revM06 gives AlAs$_{2}$In$_{3}$Sb$_{2}$ (space group P1) a calculated max. energy gap near E$_{F}$ of 2.057 eV and a calculated E$_{gap}$ (HOMO-LUMO) of 2.057 eV. r2SCAN meta-GGA predicts that Pb4SnTe5 (space group I4/mmm) has a conduction-band effective mass of 0.15 m_0. DFT (PBEsol) gives a Hf$_{2}$IrSi$_{2}$(1 0 0) slab (space group Immm) (t$_{film}$ = 5.6 Å) a surface energy σ of 2.65 J/m^2. rVV10 gives an atomically thin sheet of PtS$_{6}$SnV (space group Cm) (2L) an average nearest-neighbor distance ⟨d$_{NN}$⟩ of 2.428 Å, a thickness d from the bottommost to the topmost atom of 8.507 Å and a mean layer spacing of 5.560 Å. r2SCAN meta-GGA gives Fe substituting for Ga in In3Ga2As3Sb2 (space group F222) (1 in 6) a net μ$_{spin}$ per cell of 4.993 μ_B and a max. atomic spin moment m$_{s}$ of 3.565 μ_B. HSE06 hybrid DFT predicts that the (110) surface of YPdNiIn (space group F-43m) (4.6 Å film) has a DOS within ~0.2 eV of E$_{F}$ of 0.353 states/eV per atom. r2SCAN+SOC predicts that the (100) surface of Sc2Pt5Zn (space group Pbam) (13.9 Å film) has a DOS within ~0.2 eV of E$_{F}$ of 0.295 states/eV per atom. r2SCAN meta-GGA predicts that GeNb$_{2}$Si$_{5}$Ti (space group C2) has an E$_{form}$ of -0.50 eV atom⁻¹.